DFT results

We ran DFT-HSE06 on LaNpO₄ (R-3m) and found that its frequency of the most intense IR-active phonon with the HSE06 hybrid functional is 287 cm^-1, its HSE06 integrated intensity of the strongest infrared band is 3506 km/mol per formula unit, its total IR intensity per unit volume (HSE06) is 76.01 km/mol per Å³, its HSE06 intensity of the strongest IR band as a share of the total IR intensity is 56 % and its maximum phonon frequency ω_max at Γ (HSE06, no NAC) is 629 cm^-1.
We ran r²SCAN+rVV10 on the ordered Bi₂Se₂.₅S₀.₅ (201) surface (P2₁/m) and found that its surface formation energy is 0.35 J m-2.
We ran DFT-HSE06 on AgGe₂P₃ (Imm2) and found that its theoretical Eg (direct) is 0.33 eV.
We ran r²SCAN+rVV10 on niobium(IV) oxide (NbO₂) (Pbcn) and found that its minimum plasma energy over polarizations is 1.88 eV, its ωp,mid/ωp,max (principal values) is 0.75, its integrated solar absorptance A_sol of an optically flat surface is 63 %, its T_vis (daylight, 10 nm thick film) is 77 %, its plasmonic figure of merit −ε′/ε″ at 1550 nm is 0.15 and its optical reflectivity at a wavelength of 1550 nm is 54 %.
When Lu2ZnS4 (Fd-3m) is calculated with r²SCAN+rVV10 with independent particles and HSE06's gap, the spread in the absorption edge across light polarizations is 0.00 eV, the electronic contribution to the relative permittivity at the independent-particle level is 5.87, the theoretical maximum solar cell efficiency for a film 500 nm thick is 10.8 % and the α(589 nm) is 0.47 per μm.
We ran DFT-r2SCAN on MgGa₄Al₇Nb₃O₂₄ (Cm) and found that its electronic contribution to the dielectric constant is 4.02, its lowest optic-mode frequency ω_opt,min is 61 cm^-1, its highest Γ-point phonon frequency including LO–TO splitting is 894 cm^-1, its maximum refractive index n over all polarization directions is 2.24 and its maximum principal value of the niobium Born effective charge tensor is 12.16 e.
When LaYTi2O5S2 (I4mm) (gap: HSE06, wavelength: 589, thickness: 500) is calculated with an independent-particle absorption spectrum (r²SCAN, shifted to HSE06's gap), the theoretical absorption onset offset E_onset − Eg is 0.86 eV, the index of refraction at 589 nm is 2.52 and the optical birefringence at 589 nm is 0.027.
When ordered Cs₁.₇₅Rb₀.₂₅SnBr₁.₅Cl₄.₅ (Cmm2) (temperature: 300) is calculated with Boltzmann equation in r²SCAN, the mean relative phonon linewidth at 300 K (BTE, r2SCAN) is 8.60 %.
When the TaAs₄ (110) surface (C2/c) is calculated with r²SCAN+rVV10, the surface formation energy is 0.63 J m-2.
When a (102) slab of barium aluminum silicate (BaAl₂Si₂O₈) (P2₁/c) is calculated with DFT-r2SCAN, the surface formation energy is 0.95 J m-2.
When trifluoramine (NF₃) (P6₃mc) is calculated with DFT-r2SCAN, the shear modulus G is 2 GPa and the elastic modulus is 5 GPa.
We ran time-dependent r²SCAN on rock-salt ScS (Fm-3m) and found that its energy of the dominant peak in the electron energy-loss spectrum from time-dependent DFT is 21.0 eV.
We ran DFT-r2SCAN on SrAs (P-62m) and found that its ρ is 4.36 g/cm^3, its energy relative to competing phases is -31 meV/atom and its cohesive energy of the solid is 3.62 eV per atom.
We ran r²SCAN, intrinsic part, bands filled at 300 K on CuTe₅ (C2/m) and found that its r2SCAN spin Hall conductivity with spin polarization parallel to the spin current is 387 ħ/e S/cm and its intrinsic spin Hall conductivity calculated with r²SCAN is 74 ħ/e S/cm.
When NbMo₆N₄ (C2/m) is calculated with DFT-r2SCAN, the formation energy per atom is -0.47 eV per atom.
When delafossite LuAgO2 (R-3m) is calculated with r²SCANh, the V/N is 15.6 Å^3/atom.
When Ca2GaON (P4/nmm) is calculated with DFT-r2SCAN, the bulk modulus B0 is 97 GPa.
When the (001) surface of CsNi2P2 (C2/m) (no spin) is calculated with DFT-r2SCAN, the surface formation energy is 0.35 J m-2.
We ran DFT-r2SCAN on NaScTiO4 (Pnma) and found that its magnetic moment is 0.00 μB per atom.
We ran DFT-r2SCAN on Hf₂RhIr (Fm-3m) and found that its V/N is 17.2 Å^3/atom.
When the ordered In₀.₅Ga₀.₅N (102) surface (I-42d) is calculated with DFT-r2SCAN, the IP is 5.55 eV.
We ran DFT-HSE06 on GeNb₂O₆ (Pbcn) and found that its V/N is 12.6 Å^3/atom.
When the K₂PdPt₃S₆ (0001) surface (R-3m) is calculated with r²SCAN+rVV10, the surface formation energy is 0.29 J m-2.
When Na₇Sr₈Mg₉ (R-3m) is calculated with DFT-r2SCAN, the V/N is 35.8 Å^3/atom.